- SnSr4O6 (space group No. 167), Sr_i^0, supercell of 44 atoms: HSE06 hybrid DFT calculated widest gap near the Fermi level 2.627 eV, calculated gap between filled and empty levels 2.627 eV
- Ag3SiF7 (space group Cm): MS1 calculated widest gap near the Fermi level 1.369 eV, calculated gap between filled and empty levels 1.324 eV
- Fe5Co7 (space group P3m1), Ru substituting for Fe (site 5 of 5), 6.67% Ru: r2SCAN meta-GGA density of states within about 0.4 eV of the Fermi level 0.940 states/eV per atom, spin polarisation near the Fermi level -63.07 %, net spin moment of the cell 72.21 μB, largest spin moment on one atom 2.683 μB
- In2Ti2N(10-11) surface (space group No. 166), 10.8 Å thick layer: HSE06 hybrid DFT calculated band gap 0.00 eV
- Al6Cu2Ni3Co (space group No. 99), Hg_Al (site 2 of 6), Hg doping level: 16.7%: GGA-PBEsol lattice constant a 2.912 Å, lattice constant c 17.73 Å, mean distance from the doped site to its 14 nearest neighbours 2.847 Å, change in volume per atom 4.296 %
- Al2Ta3ZrC2 (space group No. 156), Al_i^0, 32-atom supercell, referenced to the pure elements: GGA-PBEsol formation energy 1.26 eV
- Ga4N3P (space group No. 121), V_N^0 (site 1 of 2), 32-atom supercell, referenced to the pure elements: r2SCAN meta-GGA formation energy 3.34 eV
- ordered Bi4Se0.5S2.5 (space group No. 12): rev-vdW-DF2 mean distance from Se to its 3 nearest neighbours 3.049 Å, mean distance from S to its 3 nearest neighbours 2.842 Å